Within HSE06, Sr₂V₂O₇ (strontium pyrovanadate) (C2/m) is found to have a lattice parameter along the a axis of 7.584 angstrom, a b-axis lattice constant of 9.752 angstrom and a c of 5.010 angstrom. A (100) slab of Ti₃Ga (Pmmn) (4.6 Å film) was studied in HISS, where its calculated bandgap energy equals 0.00 eV.